Computed values

1. cubic GaP, Zr-on-Ga substitution (Zr_{Ga}), 1 in every 16 substituted: rMS-RPBEl total magnetic moment per cell 1 Bohr magnetons, maximum local spin moment 0.494 Bohr magnetons
2. Ba3NiN2O (P4/mmm, No. 123), neutral O vacancy defect (Vac_{O}), supercell of 28 atoms: HSE06 (remark: doubtful: the moment doesn't fit the electron count, so bands are partly filled on this k-mesh) computed largest eigenvalue gap in the neighborhood of the Fermi level 0.520 eV, computed HOMO-LUMO gap 0.000 eV, total magnetic moment per cell 7.5 Bohr magnetons, maximum local spin moment 1.253 Bohr magnetons